optB88-vdW//rev-vdW-DF2 gives AlH(CH₃)₂* on Al-terminated θ-CuAl₂(001) with 21.9 Cu* per nm² already present (1.46 nm² surface supercell) (remark: the same calculation in rev-vdW-DF2 missed its lab check on clean surfaces; the surface itself rearranges; the layer rearranges into a lower form than its reference; it may split as it lands; the layer has a lower arrangement that the search missed; the layer is metastable) an adsorption energy (negative if bound) of -2.29 eV and a change in adsorption energy from the clean surface (positive if weaker) of -0.72 eV.
HSE06-D3//r²SCAN+rVV10 gives SiMe3(OMe) adsorbed on α-cristobalite SiO2(101) with 2.4 OSiMe3 and 2.4 OH per nm² (molecularly adsorbed at 0.61 per nm²) (remark: not checked against measurements; distant slab atoms move, so it may depend on the cell's size; one of several forms of this termination) an adsorption energy (negative if bound) of -0.67 eV.